DFT results

Q: What does PBE+D3 give for Cu3BiS3 in P212121 (-3.6% biaxial strain in the (100) plane)?
A: The calculated band gap is 0.37 eV.
Measurements on unstrained Cu3BiS3 (P212121) find an optical gap of 1.4 eV (direct forbidden Tauc fit, optical absorption).

Q: What does EAM (force field) give for Fe2CoPtNi4 in #25?
A: The bulk modulus is 173 GPa.

Task: estimate the DFT-PBEsol result for La2ScAlO6 in #225.
Answer: volume 11.8 Å³ per atom

Task: estimate the DFT (LDA) result for V2HfSi in #225 (+3% uniaxial strain parallel to [001]) (remark: doubtful).
Answer: density of states within about 0.2 eV of the Fermi level 0.981 states/eV per atom and mean Fermi velocity 1.908 10⁵ m/s